Q: What does G0W0 from r2SCAN give for Ca3Bi4O12 (Im-3m)?
A: The Fermi-level band narrowing in r2SCAN-based single-shot GW is -8 %, the occupied band width W_occ (G0W0 starting from r²SCAN) is 13.49 eV and the Z(E_F) from r2SCAN-based G0W0 is 0.676.

Task: estimate the G0W0 from r2SCAN result for GaZr4Se8 (F-43m).
Answer: Fermi-level band narrowing in r2SCAN-based single-shot GW -3 %, occupied band width W_occ (G0W0 starting from r²SCAN) 6.29 eV and Z(E_F) from r2SCAN-based G0W0 0.635

Task: estimate the G0W0 from r2SCAN result for RbNb4HO5 (P4/mmm).
Answer: Fermi-level band narrowing in r2SCAN-based single-shot GW -3 %, occupied band width W_occ (G0W0 starting from r²SCAN) 8.77 eV and Z(E_F) from r2SCAN-based G0W0 0.657

Task: estimate the G0W0 from r2SCAN result for Ca3Al2Ge2 (Immm).
Answer: Fermi-level band narrowing in r2SCAN-based single-shot GW -11 %, occupied band width W_occ (G0W0 starting from r²SCAN) 6.64 eV and Z(E_F) from r2SCAN-based G0W0 0.682

Task: estimate the G0W0 from r2SCAN result for Bi4InSe7 (P-3m1).
Answer: Fermi-level band narrowing in r2SCAN-based single-shot GW -7 %, occupied band width W_occ (G0W0 starting from r²SCAN) 0.57 eV and Z(E_F) from r2SCAN-based G0W0 0.722

Task: estimate the G0W0 from r2SCAN result for In3Te2 (R-3m).
Answer: Fermi-level band narrowing in r2SCAN-based single-shot GW -3 %, occupied band width W_occ (G0W0 starting from r²SCAN) 7.26 eV and Z(E_F) from r2SCAN-based G0W0 0.713

Q: What does G0W0 from r2SCAN give for MgIn5S8 (R-3m)?
A: The Fermi-level band narrowing in r2SCAN-based single-shot GW is -8 %, the occupied band width W_occ (G0W0 starting from r²SCAN) is 1.56 eV and the Z(E_F) from r2SCAN-based G0W0 is 0.681.

Task: estimate the G0W0 from r2SCAN result for Ca5Al2Bi6 (Pbam).
Answer: Fermi-level band narrowing in r2SCAN-based single-shot GW -10 %, occupied band width W_occ (G0W0 starting from r²SCAN) 4.30 eV and Z(E_F) from r2SCAN-based G0W0 0.704

Q: What does G0W0 from r2SCAN give for ordered In0.75Ga0.25Te (I-42m)?
A: The Fermi-level band narrowing in r2SCAN-based single-shot GW is -18 %, the occupied band width W_occ (G0W0 starting from r²SCAN) is 7.23 eV and the Z(E_F) from r2SCAN-based G0W0 is 0.773.

Q: What does G0W0 from r2SCAN give for Pb11Ta5O26 (C2/m)?
A: The Fermi-level band narrowing in r2SCAN-based single-shot GW is -52 %, the occupied band width W_occ (G0W0 starting from r²SCAN) is 0.90 eV and the Z(E_F) from r2SCAN-based G0W0 is 0.751.

Q: What does G0W0 from r2SCAN give for Bi3O5 (C2/m)?
A: The Fermi-level band narrowing in r2SCAN-based single-shot GW is -14 %, the occupied band width W_occ (G0W0 starting from r²SCAN) is 6.51 eV and the Z(E_F) from r2SCAN-based G0W0 is 0.635.

Q: What does G0W0 from r2SCAN give for In3Se2 (R-3m)?
A: The Fermi-level band narrowing in r2SCAN-based single-shot GW is -2 %, the occupied band width W_occ (G0W0 starting from r²SCAN) is 1.23 eV and the Z(E_F) from r2SCAN-based G0W0 is 0.714.

Task: estimate the G0W0 from r2SCAN result for K3BaNb4O12 (Im-3m).
Answer: Fermi-level band narrowing in r2SCAN-based single-shot GW 1 %, occupied band width W_occ (G0W0 starting from r²SCAN) 0.41 eV and Z(E_F) from r2SCAN-based G0W0 0.656

Task: estimate the G0W0 from r2SCAN result for Sb3Te2 (R-3m).
Answer: Fermi-level band narrowing in r2SCAN-based single-shot GW 0.00 %, occupied band width W_occ (G0W0 starting from r²SCAN) 13.07 eV and Z(E_F) from r2SCAN-based G0W0 0.75

Q: What does G0W0 from r2SCAN give for PbNb5Se8 (C2/m)?
A: The Fermi-level band narrowing in r2SCAN-based single-shot GW is 0.00 %, the occupied band width W_occ (G0W0 starting from r²SCAN) is 6.85 eV and the Z(E_F) from r2SCAN-based G0W0 is 0.676.

Q: What does G0W0 from r2SCAN give for BaNb5O8 (P4/m)?
A: The Fermi-level band narrowing in r2SCAN-based single-shot GW is -3 %, the occupied band width W_occ (G0W0 starting from r²SCAN) is 8.16 eV and the Z(E_F) from r2SCAN-based G0W0 is 0.637.

Q: What does G0W0 from r2SCAN give for Ba5SnI5 (C2/m)?
A: The Fermi-level band narrowing in r2SCAN-based single-shot GW is -4 %, the occupied band width W_occ (G0W0 starting from r²SCAN) is 0.42 eV and the Z(E_F) from r2SCAN-based G0W0 is 0.604.

Task: estimate the G0W0 from r2SCAN result for GaTa4Te4Se4 (F-43m).
Answer: Fermi-level band narrowing in r2SCAN-based single-shot GW -7 %, occupied band width W_occ (G0W0 starting from r²SCAN) 0.19 eV and Z(E_F) from r2SCAN-based G0W0 0.647